Simulation summary

Q: What does DFT (LDA) give for tetragonal In2 Ni1 Pd1 Ti2 Zn2 [P-4m2, no. 115]?
A: The calculated bandgap energy is 0.00 eV.

Q: What does rev-vdW-DF2 give for tetragonal Cd1 Co2 Pt8 Zn1 [I4/mmm, no. 139] (at p = 10 GPa)?
A: The calculated bandgap energy is 0.00 eV.